wurtzite Al₀.₇₅Sc₀.₂₅N with Hf on 4.17% of the cation sites and C on 4.17% of the anion sites, stress-free, one quasi-random Al34Sc12Hf2C2N46 cell; r2SCAN (remark: the same calculation in r2SCAN+rVV10 missed its lab check); k_t² 17.7 %
Ca and Hf co-doped wurtzite GaN (16.7% and 16.7% of cation sites, respectively), (0001) film at -2% biaxial strain, one quasi-random Ga32Ca8Hf8N48 cell; r²SCAN+rVV10 (remark: not checked against measurements); k_t² 2.6 %
Zn and Hf co-doped wurtzite AlN (12.5% and 12.5% of cation sites, respectively), stress-free, one quasi-random Al36Zn6Hf6N48 cell; HSE06 (remark: the same calculation in r2SCAN+rVV10 missed its lab check); k_t² 13.2 %
Zn and Sn co-doped wurtzite AlN (4.17% and 4.17% of cation sites, respectively), stress-free, one quasi-random Al44Zn2Sn2N48 cell; r²SCAN+rVV10 (remark: this method missed its lab check); k_t² 6.6 %